Simulation summary

| Compound | Space group | Functional | Remark | Orientationally averaged effective hole mass (harmonic average) [m0] |
|---|---|---|---|---|
| Y3O4Br | #123 | rMS-RPBEl | - | 1.167 |
| SbInSe2 | Cm | DFT-r2SCAN | - | 0.262 |
| Zn5Hg3S8 | P3m1 | DFT-r2SCAN | - | 0.471 |
| Mg4SSeTe2 | Amm2 | DFT-PBEsol | doubtful | 0.495 |
| Pb3SnSe3S | #8 | r²SCAN+rVV10 | doubtful: the gap is so narrow that the bands may be inverted | 0.099 |
| BaMgPO4F | #15 | TM | doubtful | 2.219 |
| CsPbInCl6 | #149 | r²SCAN+rVV10 | doubtful | 7.407 |
| KMgCuSe2 | #13 | DFT-r2SCAN | - | 1.254 |
| InAlSe2 | #9 | mBEEF | - | 0.653 |
| Y2ScCu2AgO6 | #5 | DFT-r2SCAN | doubtful | 4.191 |
| Na2TlInI4 | #10 | r²SCAN+rVV10 | - | 0.682 |
| Fe2AsPTe2 | P-1 | DFT-r2SCAN | doubtful | 1.629 |
| MgCd4Te5 | Imm2 | r²SCAN+D3(BJ) | - | 0.306 |
| Ga4AlP5 | #44 | DFT-r2SCAN | - | 0.253 |
| K3RbAu2P2 | #6 | DFT-PBEsol | doubtful | 1.431 |
| Sr5Se4Te | #71 | HLE16 | - | 0.695 |